Calculated properties

## rearranged form of amorphous Si3N4 with F and NH, recoil ejection of Si from the surface, kick along the outward normal to the Si atom, which has 4 Si-N bonds to the surface and lies 1.73 Å below the highest atom, 1.16 nm² cell at 0 K, one trajectory after a recoil of 18.44 eV
r²SCAN molecular dynamics results
remark: a learned potential made the glass
site-projected magnetic moment of the Si (atomic spheres) at 4.94 fs: 0.00 μB
site-projected magnetic moment of the Si (atomic spheres) at 10.74 fs: 0.23 μB
site-projected magnetic moment of the Si (atomic spheres) at 17.17 fs: 0.18 μB
site-projected magnetic moment of the Si (atomic spheres) at 22.92 fs: 0.01 μB
site-projected magnetic moment of the Si (atomic spheres) at 30.52 fs: 0.03 μB
site-projected magnetic moment of the Si (atomic spheres) at 39.32 fs: 0.22 μB